Computed values

* Cd4O3S (space group I-42m), at 12 GPa: HISS theoretical bandgap 2.06 eV
* lithium titanium telluride (LiTiTe2) (space group P-3m1): DFT (LDA) density of states within about 0.2 eV of the Fermi energy 0.675 states/eV per atom, average vF 3.209 10⁵ m/s, maximum spin magnetic moment on a single atom 0.000 Bohr magnetons
* TiMo2S5Se (space group P3m1): GFN1-xTB (tight binding) (remark: doubtful: it relaxed to a cell whose proportions differ from the given one's by over 8%) theoretical smallest valence-to-conduction band gap at the same k-point 0.445 eV
* scandium niobium oxide (ScNbO4) (space group Pnc2): DFT-r2SCAN (remark: without LO-TO splitting) highest-frequency Γ mode without LO–TO splitting 844 1/cm
* tantalum vanadium nitride (TaV2N3) (space group R32): DFT-r2SCAN formation energy per atom -1.33 eV atom⁻¹
* Ga3AlP2Sb2 (space group Cmm2), +1.5% uniaxial strain along [001]: DFT-PBEsol theoretical bandgap 0.20 eV
* TlLiMg3O4 (space group Cm): SevenNet-0+D3(BJ) (machine-learned potential) formation energy per atom -2.16 eV atom⁻¹
* GdCuMnGe2 (space group I-4m2), -3.6% biaxial strain in the (100) plane: DFT-HSE06 cell volume per atom 17.3 Å3/atom
* magnesium cadmium sulfide (MgCd2S3) (space group P-3m1), -0.5% isotropic strain within the (0001) plane: r2SCANh theoretical bandgap 2.00 eV
* Ti3Cu4 intermetallic (space group I4/mmm): DFT-r2SCAN unit-cell parameter a 3.114 Å, lattice parameter c 19.78 Å, crystallographic density Dx 6.887 g cm⁻³, average nearest-neighbour interatomic distance 2.574 Å, minimum first-shell distance around Cu 2.537 Å, maximum first-shell bond length around copper 3.114 Å; vs experiment: a = 3.13, c = 19.94 Å (tetragonal)
* Ag2ZnSiO4 (space group I-42m): MACE-MPA-0 (machine-learned potential) formation energy per atom -1.52 eV atom⁻¹
* AgAlSe2 (space group R-3m): DFT-r2SCAN static k value 10.0
* SrLa2SnO6 (space group R3): DFT-r2SCAN conduction-band effective mass 0.56 m0
* FeSn4 intermetallic (space group I4/mmm): DFT-PBEsol cell volume per atom 22.5 Å3/atom
* CaMgAgAuGa (space group C2221): DFT-PBEsol formation energy per atom -0.43 eV atom⁻¹
* pyrite-type CdO2, -3.6% biaxial (110) strain at constant perpendicular cell length: DFT-r2SCAN average nearest-neighbour interatomic distance 1.726 Å, minimum first-shell distance around Cd 2.228 Å, maximum first-shell bond length around cadmium 2.263 Å
* MoAu5 intermetallic (space group Cmmm): EAM (force field) (remark: not the ground state) cell volume per atom 17.1 Å3/atom
* 2H-ZnS, [1-100]–[0001] shear strain: +6.75%: DFT-HSE06 theoretical smallest valence-to-conduction band gap at the same k-point 3.211 eV, ΔE vs. the undeformed cell 8.201 meV/atom, shear stress component 1.944 GPa; vs experiment: unstrained ZnS (2H, P63mc): band gap 3.91 eV (2 K, gap at Gamma)
* ZrInAl2 (space group I-4m2): MACE-MPA-0 (machine-learned potential) formation energy per atom -0.34 eV atom⁻¹
* Ni3Co (space group Pm-3m), on the lattice of Ni3Sn: DFT-r2SCAN (remark: doubtful; without LO-TO splitting) highest-frequency Γ mode without LO–TO splitting 189 1/cm
* cadmium magnesium zinc selenide (Cd2Mg2ZnSe5) (space group R3m): DFT-r2SCAN crystallographic density Dx 4.585 g cm⁻³, average nearest-neighbour interatomic distance 2.561 Å, unit-cell parameter a 4.211 Å, lattice parameter c 51.90 Å, Mg-site bond length averaged over the 4 nearest neighbours 2.574 Å
* BaScSiF (space group P4/nmm): DFT-r2SCAN frequency of the lowest Γ-point optical mode (negative values denote imaginary frequencies) 62.27 1/cm
* CaBa3 (space group Fm-3m): DFT-r2SCAN crystallographic density Dx 3.192 g cm⁻³, average nearest-neighbour interatomic distance 4.243 Å, unit-cell parameter a 9.798 Å, Ba-site bond length averaged over the 8 nearest neighbours 4.243 Å
* Nb3VC2Si2 (space group Pm): DFT-PBEsol B0 196 GPa